{"compound": "C1b MnAuSn", "system": "(100)-oriented surface", "method": "DFT-r2SCAN", "γ_surf [J/m^2]": 1.04}